DFT results

substitutional ruthenium on an iridium site in a-Ir45Ta55, mean of the per-site values; PBEsol on r²SCAN geometries (remark: not checked against measurements; a learned potential made the glass; only 2 sites gave a value; sites were chosen for an easy hop of the host's atom); impurity–vacancy binding energy with a neighboring V_Ir (positive values mean attraction) -0.06 eV; jump barrier into an adjacent iridium vacancy 1.02 eV